Computed values

* tetragonal Hf₄FeSi in P4/mcc, no. 124, (101) surface, d_slab = 8.2 Å: DFT-LDA work function Φ 3.67 eV
* trigonal MgCd₄Zn₃S₈ in P3m1, no. 156, substitutional As impurity at the S site (As(S)) (site 5 of 8), sublattice concentration 1/24: ωB97X (remark: doubtful: differences from other cells or methods may come from unequal k-meshes, smearings or other settings) theoretical maximum bandgap in the neighbourhood of the Fermi energy 1.816 eV
* ScZr2P in Cmcm, (001) surface, 12.5 Å film: HSE06 hybrid DFT DOS near E_F (about ±0.2 eV) 0.664 states/eV per atom
* Co6BSnPb in F-43m: r²SCAN+SOC DOS near E_F (about ±0.4 eV) 0.744 states/eV per atom, maximum local spin moment 1.614 Bohr magnetons, maximum absolute local orbital moment 0.105 Bohr magnetons
* monoclinic Mn₃Fe₄ in C2/m, no. 12, (110) surface, d_slab = 3.8 Å: r2SCAN meta-GGA (remark: doubtful) work function Φ 4.52 eV
* tetragonal Cs₂TcBr₄I₂ in I4/mmm, no. 139, (100) surface, d_slab = 15.5 Å: PET-OMAD-S (machine-learned potential) surface energy γ 0.11 J m⁻²
* tetragonal ordered Mg₀.₅Zn₀.₅S in I-42d, no. 122, neutral antisite Mg on the Zn sublattice (Mg(Zn)), 32-atom supercell, referenced to the pure elements: vdW-DF3-opt2 E_f -1.30 eV
* GaIn5P3Sb3 in Pmm2: r2SCAN meta-GGA mean atomic volume 29.2 A^3/atom
* Ge4S2SeTe in R3m, (11-20) surface, 3.9 Å film: HSE06 hybrid DFT surface energy γ 0.12 J m⁻²
* monoclinic MgZrTa₂O₈ in P2, no. 3, substitutional F impurity at the O site (F(O)) (site 2 of 4), sublattice concentration 1/16: r2SCAN meta-GGA M_tot per cell 1 Bohr magnetons
* tetragonal Sc₃Pd₁₂Sn in P4/mmm, no. 123, neutral vacant Pd site (Va(Pd)) (site 4 of 5), periodic cell with 32 atoms: r2SCAN meta-GGA DOS near E_F (about ±0.4 eV) 0.503 states/eV per atom
* monoclinic Ta₁₁TiAl₃C₉ in Cm, no. 8, closely spaced dopants: r²SCAN+SOC (remark: doubtful: it includes the strain energy of another functional's geometry) pair interaction energy (negative = attractive) 0.422 eV